{"formula": "Bi2Si3O9", "sg": "P63/m, no. 176", "xc": "DD-r²SCANH with spin-orbit coupling", "excess of the least direct gap over the band gap by DD-r2SCANH [eV]": 0.00}
{"formula": "Cd2SeS", "sg": "P3m1, no. 156", "xc": "DD-r²SCANH with spin-orbit coupling", "excess of the least direct gap over the band gap by DD-r2SCANH [eV]": 0.00}